Computed values

Calculations on a near-interface O_i at the GaN(0001)/Al2SiO5 interface (3.1 Å into the amorphous Al2SiO5 from interface 2, the N face, (000-1), of GaN against Al2SiO5, bonded to 1 Al + 1 O at charge +1, bonded to 1 Al + 1 Si at charge -2) with DFT (r2SCAN) (remark: one site in one model; a metastable level in HSE06; includes a wider rearrangement of the stack; the defect moves or rebonds away from this site; the same calculation in HSE06 missed its lab check) yield a thermodynamic charge-state transition energy (-1/-2) from the valence band top of GaN of 0.99 eV.

With TASK, we obtain for the H-decorated V_N near the interface between Al2O3 and GaN(0001) (0.9 Å into the GaN from its (000-1) nitrogen-face interface with Al2O3 (interface 2)) (remark: one site in one model; the passivant doesn't stay bonded at the defect; an unsure charge correction; the same calculation in HSE06 missed its lab check) a thermodynamic charge-state transition energy (+4/+2) from the valence band top of GaN of 0.27 eV and a thermodynamic charge-state transition energy (+2/0) from the valence band top of GaN of 2.21 eV.